Simulation summary

At the r2SCAN level, the C40 TaSi2(0001) / 7 atomic planes of Ta-terminated rock-salt TaN(111) / C40 TaSi2(0001) junction (listed from the bottom up, matched at 3:7:3 surface cells, strained by up to 0.4%, each crystal's close-packed rows turned from the last one's by 17° then 17°) (remark: this method missed its lab check; an idealized interface) shows a work of adhesion at the bottom TaSi<sub>2</sub>/TaN interface of 4.79 J/m2.
At the r2SCAN level, two CsCl-type RuAl(110) crystals separated by 7 atomic planes of rock-salt TaN(111) with N termination (stack listed bottom to top, 8:12:8 surface unit cells, maximum strain 3%, twist between close-packed rows of successive crystals 7° then 7°) (remark: this method missed its lab check; an idealized interface; a layer is distorted or partly rebuilt; counted to the lower form of the bare face; it has moments that may be an artifact) shows a work of adhesion at the bottom RuAl/TaN interface of 1.68 J/m2.